Simulation summary

| Compound | System | Theory | Remark | Result |
|---|---|---|---|---|
| antiparallel-oriented AlS-on-HfS<sub>2</sub> heterobilayer (GaSe-type AlS), AbC-BaaB | registry given bottom first, anions in caps, strained to a shared lattice constant a | rev-vdW-DF2 | not checked against measurements | energy relative to AbC AccA stacking 12.43 meV per unit cell; vdW gap d<sub>vdW</sub> (atomic plane to atomic plane) 3.122 Å; potential step ΔV (upper minus lower vacuum) 6.0 mV; interlayer shear mode frequency in the rigid-layer approximation 14.8 cm-1; interlayer breathing mode of rigid layers 36.4 cm-1 |
| reaction Rh(CH2CHCHCH2)(Cp)* → Rh(cyclo[CCHCHCHCH])(CH2CHCHCH2)* + H* on Rh(111) precovered with 1.9 (Cp) per nm² | simulation cell of 1.57 nm² in the surface plane | harmonic transition-state theory on optB88-vdW//rev-vdW-DF2 | the same calculation in rev-vdW-DF2 missed its lab check on clean surfaces' barriers; an adsorbate's ring lies on the surface, and has nearly left its metal; an adsorbed state may be short-lived; may be too fast, as any rise to the separated fragments isn't counted | base-10 logarithm of the forward reaction rate constant in s⁻¹ at 200 °C 7.4; base-10 logarithm of the forward reaction rate constant in s⁻¹ at 300 °C 8.4; base-10 logarithm of the forward reaction rate constant in s⁻¹ at 400 °C 9.0 |
| outward diffusion of H at the Mo/Si-terminated tetragonal MoSi<sub>2</sub>(110) surface | 5 H* per cell, areal density 9.3 nm⁻², weakest-binding H emerging from its minimum-energy site ≤ 2.15 Å deep to its minimum-energy surface site, other H* staying adsorbed | rev-vdW-DF2 | not checked against measurements | overall energy barrier without zero-point correction 0.23 eV; ΔE<sub>ZPE</sub> (transition state minus initial state) -0.04 eV; attempt frequency at 300 °C 1e+13 s⁻¹ |
| tetragonal PbTiO<sub>3</sub>(001) thin film (space group P4mm) with gold (001) top and bottom electrodes shorted together | 17-cation-plane film with PbO termination, fcc Au electrodes coherently strained to the film, sharp interfaces, single domain | TASK on r2SCAN+rVV10 geometries | the same calculation in HSE06 missed its lab check; the electrode is strained by up to 5.7% | electron barrier Φ<sub>e</sub> at the interface with negative bound polarization charge 1.89 eV; conduction-band offset from the electrode Fermi level (P toward the interface) 0.50 eV; hole Schottky barrier height with polarization pointing away from the interface 0.60 eV; Φ<sub>p</sub> (P pointing toward the interface) 1.99 eV |
| corundum (Al<sub>2</sub>O<sub>3</sub>) | Ge<sub>Al</sub>-C<sub>O</sub>, charge 0, C1 symmetry, local vibrational mode: the only one | PBEsol at r2SCAN's lattice | its lab check passed, but had no case like this | vibrational frequency in the harmonic approximation 967 cm-1 |
| threefold-coordinated Ge with two Si and one Ge neighbours and an unpaired dangling bond, near SiO<sub>2</sub> on relaxed Si<sub>0.25</sub>Ge<sub>0.75</sub>(001) | 1.4 Å into the Si0.25Ge0.75 from interface 1, total charge 0, reaction: Ge• + HCl → Ge-Cl + H | RPBE | one path at one site in one model; the released atom ends up bonded, not free; not checked against measurements | relative energy of the initial state (zero: separated neutral dangling bond and HCl gas molecule) 1.55 eV; relative energy of the transition state (zero: separated neutral dangling bond and HCl gas molecule) 2.22 eV; final-state energy relative to the isolated neutral dangling bond and gas-phase HCl 1.27 eV |
| Ga dangling bond with three N back-bonds plus an added H atom near the interface between Si<sub>3</sub>N<sub>4</sub> and the polar faces of Al<sub>0.25</sub>Ga<sub>0.75</sub>N | 0.6 Å from interface 1 on the Al<sub>0.25</sub>Ga<sub>0.75</sub>N side, metal-face Al<sub>0.25</sub>Ga<sub>0.75</sub>N(0001) in contact with Si<sub>3</sub>N<sub>4</sub> | HISS | one site in one model; the defect moves or rebonds away from this site; a lower structure may be missing; not checked against measurements | H binding energy E<sub>b</sub> (free-atom reference, positive if bound, E<sub>F</sub> at the Al<sub>0.25</sub>Ga<sub>0.75</sub>N CBM) 1.89 eV |
| polar orthorhombic (Pca21) Hf0.5Zr0.5O2 with Ba on 3.12% of the cation sites and Ta on 6.25% of the cation sites | stress-free, one quasi-random Zr15Hf14Ta2BaO64 cell | DFT (LDA) | not checked against measurements | lattice constant a 5.214 Å; lattice parameter b 5.014 Å; unit-cell dimension along the c axis 5.032 Å |